{"compound": "V2TlO5", "space_group": "Pmmn, No. 59", "method": "DFT-r2SCAN", "theoretical density [g/cm^3]": 5.29, "decomposition energy ΔE_d (compound minus competing phases) [meV atom⁻¹]": 10, "cohesive energy [eV atom⁻¹]": 5.51}